DFT results

According to PBEsol, a Sc-on-Si substitution (ScSi) in 4H-SiC (4H polytype, quasi-cubic (k) Si site, charge -1) (remark: from a small supercell, whose images affect the defect strongly) has a distance from Sc to C (the 3 nearest C) of 2.09 Å, a stretching force constant between Sc and C (the 3 nearest C) of 11.2 eV/Å², a distance from Sc to C (the 4th nearest C) of 2.13 Å and a stretching force constant between Sc and C (the 4th nearest C) of 9.4 eV/Å².